DFT results

With r2SCAN+rVV10, we obtain for Rb2Ag2ZrSeS3 (P1) a Zr-site Vzz of 1.18 ×10²¹ V/m², an EFG asymmetry parameter η at the Zr site of 0.16, an abs(CQ) for Zr of 5.02 MHz, a position of the highest-frequency peak in the zirconium NQR spectrum of 1.50 MHz, a Se-site Vzz of 11.6 ×10²¹ V/m² and an EFG asymmetry parameter η at the Se site of 0.66.
Calculations on NaHS3 (P21) with r2SCAN shifted to the HSE06 gap yield a direct optical absorption onset E_onset at 1 μm⁻¹ of 2.90 eV, a computed absorption onset relative to the band gap of 0.15 eV, a direct optical absorption onset E_onset at 10 μm⁻¹ of 3.51 eV, a direct absorption coefficient at 589 nm of 0.00 per μm and a photovoltaic efficiency limit of a 0.5 μm film from direct optical transitions of 5.3 %.
Calculations on C10H8CdN6S2 (Cmce) with r2SCAN+SOC yield an energy separation of the spin-split valence bands of 0.00 meV, a valence-band spin-splitting constant of 0.00 eV Å, a CB spin splitting of 0.00 meV and a k-linear conduction-band spin-splitting coefficient of 0.00 eV Å.
Calculations on orthorhombic B4HfV3 (Pmm2) with DFT (r2SCAN) yield a real part of the dielectric function at 633 nm of 3.1 and an imaginary part of the dielectric constant at a wavelength of 633 nm of 21.
With r2SCAN+rVV10, we obtain for rhombohedral As8Se3 (R-3m) a 450 nm reflectance of 61 %, a 550 nm reflectance of 58 %, a 633 nm reflectance of 55 % and a 650 nm reflectance of 55 %.
Calculations on tetragonal GaMg2P2Ru5 (P4/mbm) with DFT (r2SCAN) (remark: metallic, and in good metals electrons carry most of the heat) yield a Pugh's ratio B/G of 2.01, a longitudinal speed of sound of 6.29 km s⁻¹, a shear-wave speed cs of 3.44 km s⁻¹, a mean acoustic wave velocity of 3.83 km s⁻¹, a Debye temp. of 471 K and a minimum lattice thermal conductivity κ_min of 1.2 W/m-K.
With DFT (r2SCAN), we obtain for MgCu3Al9 (C2/m) an interband ε2 at 3 eV of 11 and an interband ε2 at 5 eV of 3.9.
Calculations on cubic Ag3S4Ta (P-43m) with r2SCAN+rVV10 yield a conduction-band effective mass of 0.61 m₀.
With DFT (r2SCAN), we obtain for monoclinic As2Cs3EuO8 (P2_1/m) a magnetization M of 0.43 Bohr magnetons per atom.
Calculations on cubic CoInNiZr (F-43m) with DFT (r2SCAN) yield a magnetic moment at the Zr site of -0.05 μ_B, a magnetic moment at the Co site of 1.58 μ_B and a magnetic moment at the Ni site of 0.56 μ_B.
Calculations on tetragonal GaSbY2Zr2 (I4mm) with DFT (r2SCAN) yield an Y 4d orbital occupancy per atom of 2.0, a normalized first moment of the occupied Y 4d projected density of states about EF of -1.69 eV, a Zr 4d orbital occupancy per atom of 3.1, a normalized first moment of the occupied Zr 4d projected density of states about EF of -1.53 eV, a Ga 4s orbital occupancy per atom of 1.2 and a normalized first moment of the occupied Ga 4s projected density of states about EF of -6.24 eV.
With hybrid DFT (HSE06), we obtain for monoclinic CeK2SbSe4 (P2/m) a computed lowest direct bandgap of 1.92 eV.
Calculations on Y6CoBr10 (P-1) with r2SCAN+rVV10 yield a Co-site Vzz of 10.6 ×10²¹ V/m², an EFG asymmetry parameter η at the Co site of 0.03, an abs(CQ) for Co of 108 MHz and a position of the highest-frequency peak in the cobalt NQR spectrum of 23.2 MHz.
With DFT (r2SCAN), we obtain for tetragonal As4CrLa2Pt3 (P-4m2) a Pt 5d orbital occupancy per atom of 8.8, a normalized first moment of the occupied Pt 5d projected density of states about EF of -4.09 eV, an As 4s orbital occupancy per atom of 1.6, a normalized first moment of the occupied As 4s projected density of states about EF of -11.90 eV, an As 4p orbital occupancy per atom of 3.6 and a normalized first moment of the occupied As 4p projected density of states about EF of -4.41 eV.
With r2SCAN+rVV10, we obtain for trigonal CaSb2Zn2 (P-3m1) a second-order elastic constant C11 of 106 GPa, a second-order elastic constant C12 of 34.5 GPa, a second-order elastic constant C13 of 27.3 GPa, a second-order elastic constant C33 of 86.8 GPa, a second-order elastic constant C44 of 7.0 GPa and a second-order elastic constant C14 of 0.3 GPa.
With DFT (r2SCAN), we obtain for orthorhombic BaPd3Sn (Imma) a ΔHf of -0.63 eV atom⁻¹.
Calculations on Tl2NbI4Br2 (C2/m) with r2SCAN+rVV10 shifted to the HSE06 gap yield a real part of the refractive index at 589 nm with the electric field 9° off the b axis of 2.65, a refractive index at 589 nm at 13° to the c axis of 2.66 and a refractive index at 589 nm nearly normal to the bc plane of 2.81.
Calculations on tetragonal GdRbTe4 (P4/nbm) with r2SCAN+rVV10 yield an antiferromagnetic-to-paramagnetic transition temperature of 2.9 K, a molecular-field ordering temperature of 7.3 K, a paramagnetic Curie–Weiss temperature of -16 K, an energy width of the spin-wave spectrum of 0.85 meV and a maximum spin wave speed c_max of 0.62 km s⁻¹.
With r2SCAN+SOC, we obtain for NbNi4Ru (F-43m) an orbital magnetic moment of nickel with spins along the a axis of 0.022 μ_B and an orbital magnetic moment of ruthenium with spins along the a axis of 0.024 μ_B.
Calculations on monoclinic K2O5Rb2Sb2 (Cm) with DFT (r2SCAN) yield a distance to the convex hull of 14 meV per atom, an atomisation energy per atom of 3.70 eV atom⁻¹, a density of 3.84 g/cm^3 and an energy of formation including the spin-orbit interaction of -1.646 eV atom⁻¹.
Calculations on cubic AgBr6Cs2Y (Fm-3m) with r2SCAN+rVV10 shifted to the HSE06 gap yield a zero-frequency electronic refractive index of 1.83, a high-frequency dielectric constant of 3.36, a n(589 nm) of 1.87, a Vd of 30, a direct optical absorption onset E_onset at 1 μm⁻¹ of 5.08 eV and a computed absorption onset relative to the band gap of 0.41 eV.
With r2SCAN+U, we obtain for triclinic O12Sb4V (P1) an electron effective mass at 4° from the normal to the ac plane of 1.6 m₀, a conduction-band effective mass at 6° from [10−1] of 3.8 m₀ and a conduction-band effective mass at 18° from [101] of 5.1 m₀.
Calculations on cubic CuFeHf2 (Fm-3m) with DFT (r2SCAN) yield an atomic volume of 16.2 Å³/atom.
With r2SCAN+rVV10, we obtain for triclinic C18H16CuNa2O16 (P-1) an effective mass of holes at an angle of 9° to [10−1] of 7.6 m₀ and an effective mass of holes at an angle of 20° to [1−11] of 45 m₀.